According to r2SCAN+U, Ti₁₃Ba₂O₂₂ in P2₁ has a bulk elastic modulus of 155 GPa.

At the r²SCAN level, RbClO3 in R3m shows a bulk elastic modulus of 20 GPa.

According to r2SCAN+rVV10, Bi₂YTl₃S₆ in C2/m has a bulk elastic modulus of 50 GPa.

At the r2SCAN+rVV10 level, Ca₃Sr₂Sb₄ in P2₁/c shows a bulk elastic modulus of 40 GPa.

At the r2SCAN+U level, Ir₃NiO₆ in P2/m shows a bulk elastic modulus of 234 GPa.

According to r²SCAN, GaBa₅ in P4/mmm has a bulk elastic modulus of 12 GPa.

At the r²SCAN level, Al₃HfSc₁₂ in P4/mmm shows a bulk elastic modulus of 64 GPa.

According to r²SCAN, AlLa₃ in Pm3̄m has a bulk elastic modulus of 39 GPa.